When O in-diffusion at Co/Si-terminated CoSi(100) (the most weakly bound atom of an adsorbed layer of 10.3 O atoms/nm² (8 per cell), with the others left on the surface, from its most stable site on the surface to that up to 2.15 Å deep) is calculated with r²SCAN+rVV10 on rescaled rev-vdW-DF2 geometries (remark: not checked against measurements; the slab may have a lower magnetic state; metastable, as a structure with a displaced host atom lies lower; the highest saddle may be that of a move along the surface; the saddle leads to a state with another adatom moved), the Ea (overall, without ZPE) is 1.65 eV.